First-principles data

With r2SCAN, we obtain for TaNbO5 (space group P21/m, #11) a length of lattice vector a of 3.918 Å, a b-axis lattice constant of 3.832 Å, a c-axis lattice parameter of 12.99 Å and a cell angle beta (conventional cell) of 90.07 deg.